Crystal; Symmetry; System; Method; Net moment [μB/atom]
K2AgVSe4; Fddd; (100) surface, 5.9 Å film; r²SCAN; 0.12
Fe3Mn5Nb8; Pm-3m; -; PBEsol; 0.15
Ni5Fe4Mn; P4/m; (101) facet, 8.9 Å thick; HSE06; 2.04
Fe5Mn2; P-1; -; HSE12s; 3.34